Simulation summary

Task: estimate the PBEsol result for Al2Co2Ni (R3m, No. 160).
Answer: transverse speed of sound in a polycrystal 3.414 km/s and elastic Debye temperature 505.8 K